Compound	Space group	Case	Theory	Remark	IP [eV]
Cu₂AlBSe₄	I4̄, tetragonal	(100) surface, thickness t = 13.4 Å	r2SCAN	-	5.66
InAl2NP2	I-4m2	(100) surface, 3.7 Å film	r2SCAN+SOC	-	4.87
AcHO2	P21	(100) surface, 4.2 Å film	rMGGAC	-	4.71
SrGaTaO₅	C2/c, monoclinic	(010) surface, thickness t = 9.2 Å	SCAN+rVV10	-	5.88
YSbS₃	P2₁/m, monoclinic	(010) surface, thickness t = 8.1 Å	HSE06	-	5.99
Bi₂Se₂Te	Immm, orthorhombic	(010) surface, thickness t = 8.7 Å	r2SCAN	-	5.42
In₃P₂Sb	Cmc2₁, orthorhombic	(110) surface, thickness t = 8.4 Å	LDA	-	5.31
In₃GaPAs₃	Cm, monoclinic	(010) surface, thickness t = 8.4 Å	PBEsol+D3	-	4.99
ZnMoF6	R-3	(11-20) surface, 13.0 Å film	r2SCAN+rVV10	-	6.16
CrSCl (chromium thiochloride)	P3m1, trigonal	two-dimensional structure, 2-layer-thick film	rVV10	doubtful	6.44
CoPSe	P213	(001) surface, 11.0 Å film	r2SCAN+rVV10	-	5.23
BaCdOPo	P6₃mc, hexagonal	(112̄0) surface, thickness t = 11.1 Å	PBEsol	-	4.48
Na₂PdH₄	I4/mmm, tetragonal	(100) surface, thickness t = 13.1 Å	r2SCAN	-	5.89
Ca₄MgTe₅	R3̄m, rhombohedral	(112̄0) surface, thickness t = 6.6 Å	TASK	-	4.04
Mg₃SSe₂	Immm, orthorhombic	(100) surface, thickness t = 3.8 Å	r2SCAN	-	5.77
As₂O₃ (arsenious oxide)	P2₁, monoclinic	two-dimensional structure, 2-layer-thick film	rVV10	doubtful	6.14